{"formula": "a-Al₂SiO₅", "case": "one He atom, at one cell's limiting aperture, a ring window of 3 Al, 3 Si and 6 O atoms, centered 1.71 Å from the closest atom of the undeformed glass, nearest contact He–O 2.24 Å", "xc": "transition-state theory on r²SCAN+rVV10", "remark": "not checked against measurements; a learned potential made the glass; uncertain by an order of magnitude or more; a real film may be far more permeable", "base-10 logarithm of the gas permeability of that cell in mol/(m·s·Pa) at 25 °C in the dilute limit": -25.7, "base-10 logarithm of the gas permeability of that cell in mol/(m·s·Pa) at 200 °C in the dilute limit": -21.1, "base-10 logarithm of the gas permeability of that cell in mol/(m·s·Pa) at 400 °C in the dilute limit": -18.8, "base-10 logarithm of the gas permeability of that cell in mol/(m·s·Pa) at 900 °C in the dilute limit": -16.4}
{"formula": "clean W(110) surface", "case": "Cl atom (bonded to Hf, and to W of the surface; one of 3 alike) of intact adsorbed HfCl4, adsorption density 0.88 nm⁻²", "xc": "RPBE ΔSCF on r²SCAN+rVV10 geometries", "remark": "its lab check passed, but had no case like this", "binding energy E_b of the chlorine 2p3/2 level with respect to the Fermi energy after calibration to one experimental line [eV]": 198.75}